First-principles data

HSE gives monoclinic Sr3Nd2UAs6 [C2/m, no. 12] (remark: 4f levels left out) a theoretical smallest direct band-gap energy Eg,dir of 1.20 eV, a theoretical Eg (with SOC) of 1.03 eV and a theoretical lowest direct bandgap including spin-orbit interaction of 1.09 eV.
r²SCAN predicts that orthorhombic CaIrZnSn [Cmc21, no. 36] has an ε2 at 0.5 eV excluding the intraband (Drude) term of 52, an ε2 at 0.75 eV excluding the intraband (Drude) term of 36, an ε2 at 1 eV excluding the intraband (Drude) term of 32, an ε2 at 1.25 eV excluding the intraband (Drude) term of 31, an ε2 at 1.5 eV excluding the intraband (Drude) term of 23 and an ε2 at 2 eV excluding the intraband (Drude) term of 11.